* reaction Mo(N(CH3)2)* + H* → Mo* + HN(CH3)2* on Mo(321): rev-vdW-DF2 (remark: this method puts whole depositions too far uphill) reaction energy at infinite separation of the adsorbed species 0.84 eV
* Ru(CH$_{2}$CHCH$_{2}$)(CH$_{2}$CHCH)* dissociation into Ru(CH$_{2}$CHCH$_{2}$)* and CH$_{2}$CHCH* on Ru(0001): r2SCAN+rVV10//rev-vdW-DF2 (remark: this method puts whole depositions too far uphill) reaction energy at infinite separation of the adsorbed species 0.10 eV